{"formula": "tetragonal Nd1 Ni1 P2", "sg": "I4̄m2, #119", "case": "(103) facet", "xc": "r²SCAN", "meta-GGA (r2SCAN) adsorption energy for *H [eV]": -0.462}
{"formula": "triclinic Au1 Ga15 Se40", "sg": "P1, #1", "xc": "r²SCAN+rVV10", "crystal density [g/cm³]": 5.08, "E_compound − E_competing phases [meV per atom]": 39, "cohesive energy E_c [eV/atom]": 3.24}
{"formula": "orthorhombic Ag5 Mg2 Sn1", "sg": "Pbam, #55", "case": "H interstitial defect (Hᵢ)", "xc": "r²SCAN", "single-atom hydrogen binding energy in the host [eV]": -0.72, "excess volume of the cell with one added H atom over the pristine cell [Å³]": 3.9, "change in total magnetic moment of the cell on adding one H atom [μB]": 0.00}
{"formula": "tetragonal Au2 Se2 Sr1", "sg": "I4₁/amd, #141", "case": "(110) facet", "xc": "r²SCAN", "surface energy per unit area [J/m^2]": 0.37}
{"formula": "Chevrel-phase TlMo₆Se₈", "xc": "r²SCAN", "magnetic moment per atom [μ_B/atom]": 0.00}
{"formula": "monoclinic O4 Sn1 Zr1", "sg": "P2/c, #13", "xc": "r²SCAN", "high-frequency dielectric constant ε_∞ (r2SCAN)": 4.38}
{"formula": "cubic Ag1 Se2", "sg": "Pa3̄, #205", "case": "(100) facet", "xc": "r²SCAN+rVV10", "work function Φ [eV]": 5.25}
{"formula": "MoPt3Si4", "sg": "Pnma", "case": "(001) surface", "xc": "PBEsol", "surface energy per unit area [J/m^2]": 1.86}